Compound & System & Method & Remark & lg(k/s⁻¹) per bond from Eyring theory at 80 °C and c(etchant) = 1 mol/L \\
\hline
aqueous Si(OH)$_{3}$-CH$_{2}$SiH$_{3}$ + HF$_{2}$⁻ reaction (Si-C bond broken, SiC or SiCO cluster model) & 1 M etchant, 2 more waters treated explicitly, associative channel & PBE0-D3(BJ)/SMD//B3LYP-D4 & this method missed its lab check; the change with temperature is unreliable & -10.1 \\
Si–N bond-breaking reaction between OH⁻ and a cluster mimicking silicon nitride (Si(OH)$_{3}$-NH$_{2}$) under aqueous conditions & 1 M etchant, 3 more waters treated explicitly, associative channel & r2SCAN-D4/SMD//B3LYP-D4 & this method missed its lab check; the change with temperature is unreliable; ωB97M-V's Si-N barriers are far below those from measured etch rates & 5.4 \\
the aqueous cleavage of the Si-O bond of Si(OSiH3)2(OH)-OSiH3 (a cluster model of SiO2) by F⁻ & 3 further explicit waters, etchant at 1 mol/L, associative path & ωB97M-V/C-PCM//B3LYP-D4 & this method missed its lab check; the change with temperature is unreliable & 1.1 \\
aqueous-phase oxidation of In(OH)$_{2}$(H$_{2}$O)-AsH$_{2}$ (a model cluster for InAs) with H$_{2}$O$_{2}$ at the In-As bond & stepwise oxidation mechanism, 3 additional explicit waters, etchant concentration 1 mol/L & DLPNO-CCSD(T)/CBS//B3LYP-D4 plus ωB97M-V/SMD solvation & this method missed its lab check; the change with temperature is unreliable; B3LYP-D4 and ωB97M-V disagree, so the saddle may be misplaced; the metal has fewer neighbors than in many solids, so may react far more easily than its film; the metal may hold too few waters; ωB97M-V's barriers on metals are below measured ones & -3.0 \\